Computed values

Formula; Symmetry; Method; S-wave velocity of the polycrystalline material [km/s]; Debye temperature from elastic constants [K]
Ta₄Mo₂C₅; No. 5; PET-MAD-S 1.6 (machine-learned potential); 2.820; 411.8
Ca₂Mn₃FeC₄; No. 5; PET-OMat-S (machine-learned potential); 3.801; 560.8
ordered HfZr₅Al₀.₅Ga₀.₅Sb₂; No. 44; PET-OMAD-S (machine-learned potential); 2.412; 289.4
Ta2SiGe3; Amm2; PET-OMat-S (machine-learned potential); 3.070; 401.2
PtNiCuRu; No. 44; GGA-PBEsol; 2.527; 362.7
MnPd4CuNi3; Fmm2; MACE-MPA-0 (machine-learned potential); 2.570; 360.2
La5As2P2Sb; C2/m; MACE-MPA-0 (machine-learned potential); 2.655; 281.9
ordered In₀.₆Ga₀.₄P₀.₂Sb₀.₈; No. 44; GGA-PBEsol; 2.132; 227.3
Ta₄V₄Pd; No. 8; PET-OMat-S (machine-learned potential); 2.017; 269.9
ordered FeCu₂Al₂.₅In₁.₅; No. 5; PET-OMat-S (machine-learned potential); 2.628; 348.2
Sr₂ZnNAs; No. 11; GGA-PBEsol; 2.638; 310.5
Nb₃V₂Ru₃; No. 38; PET-OMat-S (machine-learned potential); 3.001; 402.7
V₆CuAg₃; No. 38; PET-OMat-S (machine-learned potential); 2.206; 302.4
Co₂CuAl₂; No. 139; GGA-PBEsol; 3.270; 477.4
Mn3CrGa2; Amm2; MACE-MPA-0 (machine-learned potential); 3.234; 459.7
CaAlGaB₂O₇; No. 161; MACE-MPA-0 (machine-learned potential); 3.640; 507.1
ScBi₃O₆; No. 14; GGA-PBEsol; 2.435; 333.5
Co₂NiCu₃; No. 156; GGA-PBEsol; 2.853; 430.0
Mg2Zn8Se8TeS; C2; PET-OMAD-S (machine-learned potential); 2.196; 256.5
ordered Sr₂AlGeAs₀.₅P₀.₅; No. 6; r²SCAN; 2.424; 260.1
Cs₂CaZn₂SeS₃; No. 8; PET-OMAD-S+D3(BJ) (machine-learned potential); 2.204; 249.1
CdZn2HgSe4; I-4; Stillinger-Weber (force field); 2.048; 232.5
ZnTa₂O₆; No. 44; GGA-PBEsol; 3.163; 459.8
La₃LuTe₂SeS; No. 6; r²SCAN; 2.205; 238.7